Simulation summary

| formula | method | remark | thermochemical threshold energy at 0 K [eV] |
|---|---|---|---|
| formation of the LaBr(NH2)⁺/Br⁻ ion pair in electron collisions with free LaBr2(NH2) molecules | CCSD(T)//ωB97X-D3(BJ) | not checked against measurements | 6.86 |
| formation of the RuO⁺/H⁻ ion pair in electron collisions with free Ru(O)H molecules | CCSD(T)//ωB97X-D3(BJ) | not checked against measurements; some of this molecule's thresholds have a large triples correction; a ground state's spin is unsure; spin-contaminated | 10.58 |
| formation of the SH⁺ fragment ion via e⁻ + Ti(SH) → Ti + SH⁺ + 2e⁻ in the gas phase | PBE0-D3(BJ)//ωB97X-D3(BJ) | not checked against measurements; a ground state's spin is unsure | 13.86 |
| gas-phase dissociative electron attachment e⁻ + ZrCp2Me → ZrCp2⁻ + CH3 | B2GP-PLYP-D3(BJ)//ωB97X-D3(BJ) | not checked against measurements | 2.56 |
| the gas-phase dissociative ionization e⁻ + Ti(OEt)3 → Ti(OEt)2 + OEt⁺ (rearranged) + 2 e⁻ | PBE0-D3(BJ)//ωB97X-D3(BJ) | not checked against measurements | 10.84 |
| SiH3⁻ formation from AlH(SiH3) by gas-phase DEA with loss of neutral AlH | CCSD(T)//ωB97X-D3(BJ) | not checked against measurements | 0.12 |
| gas-phase dissociative electron attachment e⁻ + BMe2(OH) → BMe(OH) + CH3⁻ | PBE0-D3(BJ)//ωB97X-D3(BJ) | not checked against measurements | 4.36 |
| the gas-phase dissociative ionization e⁻ + SnMeF → SnMe + F⁺ + 2 e⁻ | PBE0-D3(BJ)//ωB97X-D3(BJ) | not checked against measurements | 22.39 |
| loss of O⁻ from ClO2F on gas-phase electron attachment to leave neutral ClOF | ωB97M-V//ωB97X-D3(BJ) | not checked against measurements | 1.55 |
| gas-phase dissociative ionization e⁻ + SiMe(SH) → SiMe + SH⁺ + 2 e⁻ | ωB97M-V//ωB97X-D3(BJ) | not checked against measurements | 14.24 |
| gas-phase dissociative electron attachment e⁻ + SiH(NHMe) → Si(NHMe)⁻ + H | PBE0-D3(BJ)//ωB97X-D3(BJ) | not checked against measurements; a ground state's spin is unsure | 2.92 |
| the gas-phase dissociative ionization e⁻ + AlH2(OiPr) → AlH(OiPr) + H⁺ + 2 e⁻ | ωB97M-V//ωB97X-D3(BJ) | not checked against measurements | 17.10 |
| SnH2⁻ formation from gaseous SnH2(OH2) by electron-induced dipolar dissociation with loss of H2O⁺ | ωB97M-V//ωB97X-D3(BJ) | not checked against measurements | 11.82 |
| the gas-phase dissociative electron attachment e⁻ + Zn(OMe) → Zn + OCH3⁻ | PBE0-D3(BJ)//ωB97X-D3(BJ) | not checked against measurements | -0.29 |
| the gas-phase ion-pair formation e⁻ + Sb(vinyl)2 → Sb(vinyl)⁺ + C2H3⁻ + e⁻ | ωB97M-V//ωB97X-D3(BJ) | not checked against measurements | 9.81 |
| gas-phase dissociative electron attachment e⁻ + ZrCl4(SMe2) → ZrCl3(SMe2) + Cl⁻ | r²SCAN-D4//ωB97X-D3(BJ) | not checked against measurements | 1.18 |